Simulation summary

carbon (#227), -1.2% axial strain in the [111] direction by AIREBO (force field) -> strain energy 3.813 meV per atom, uniaxial stress (tension positive) -18.41 GPa